First-principles data

With DFT-PBEsol, we obtain for ScCd2Ge (P4/mmm) (remark: doubtful) a resistivity ρ at 300 K of 11.7 μΩ·cm. With DFT-r2SCAN, we obtain for PtPdSi2 (Pmn21) (same cell size and shape as CoPtSi2) a resistivity ρ at 300 K of 13.1 μΩ·cm. With DFT-PBEsol, we obtain for ZrMoN (Pmn21) (on the lattice of TiMoN) a resistivity ρ at 300 K of 18.1 μΩ·cm. Calculations on GaLa2Te (R-3m) with DFT-r2SCAN yield a resistivity ρ at 300 K of 135.5 μΩ·cm. With DFT-PBEsol, we obtain for Co4ZrSc (F-43m) a resistivity ρ at 300 K of 37.3 μΩ·cm. With DFT-r2SCAN, we obtain for NbZr3Hf2N6 (P-6m2) a resistivity ρ at 300 K of 47.5 μΩ·cm. Calculations on Ta2AuZn (Cmm2) with DFT-PBEsol yield a resistivity ρ at 300 K of 23.6 μΩ·cm. Calculations on NiAuSb2 (P-3m1) with DFT-PBEsol yield a resistivity ρ at 300 K of 11.6 μΩ·cm. Calculations on RuIrMoW (Pmmm) with DFT-r2SCAN yield a resistivity ρ at 300 K of 10.9 μΩ·cm. Calculations on Cu3Pd (Cmcm) with DFT-PBEsol yield a resistivity ρ at 300 K of 3.4 μΩ·cm. Calculations on AlGa2Ta (I4/mmm) with DFT-r2SCAN (remark: doubtful) yield a resistivity ρ at 300 K of 33.6 μΩ·cm. Calculations on AuMoZrHf (P4mm) with DFT-r2SCAN yield a resistivity ρ at 300 K of 25.8 μΩ·cm. With DFT-r2SCAN, we obtain for MoZrTiSi6 (P2) a resistivity ρ at 300 K of 19.9 μΩ·cm. Calculations on WNb3C4 (P-6m2) with DFT-PBEsol yield a resistivity ρ at 300 K of 39.5 μΩ·cm. With DFT-PBEsol, we obtain for Mo2CuRh (Pmm2) a resistivity ρ at 300 K of 22.4 μΩ·cm. Calculations on AuAg (Pmma) with DFT-r2SCAN yield a resistivity ρ at 300 K of 3.1 μΩ·cm. With DFT-r2SCAN, we obtain for Ga2Mg (R32) a resistivity ρ at 300 K of 17.7 μΩ·cm. Calculations on SnAs (P63/mmc) with DFT-PBEsol yield a resistivity ρ at 300 K of 12.4 μΩ·cm. As measured, SnAs (Fm-3m) has a resistivity of 50 μΩ cm (298 K). With DFT-r2SCAN, we obtain for GaRhPdTi (I-4m2) (remark: doubtful) a resistivity ρ at 300 K of 41.1 μΩ·cm. Calculations on 3C-Ag (-0.8% [111] uniaxial strain) with DFT-r2SCAN yield a resistivity ρ at 300 K of 1.8 μΩ·cm. As measured, unstrained Ag (fcc, Fm-3m) has a resistivity of 1.6 μΩ cm (293 K). With DFT-r2SCAN, we obtain for CuRh2Hf (P4/mmm) a resistivity ρ at 300 K of 21.6 μΩ·cm. Calculations on Ti2PdSi2 (P4/mbm) with DFT-r2SCAN (remark: doubtful) yield a resistivity ρ at 300 K of 59.8 μΩ·cm. With DFT-PBEsol, we obtain for CuMoNbZr (F-43m) a resistivity ρ at 300 K of 27.6 μΩ·cm. Calculations on PdZrHfMg (P4mm) with DFT-PBEsol yield a resistivity ρ at 300 K of 18.7 μΩ·cm.